Computed values

PBE+U run on FeK2RbO3 (#12) finished: volume = 19.6 Å³/atom
SevenNet-0 (machine-learned potential) run on ZrSi5C3Ge3 (#156) finished: volume = 16.4 Å³/atom
MACE-MPA-0 (machine-learned potential) run on WVSi4 (#22) finished: volume = 13.1 Å³/atom
rev-vdW-DF2 run on Ge2SeTe (#31) finished: volume = 26.2 Å³/atom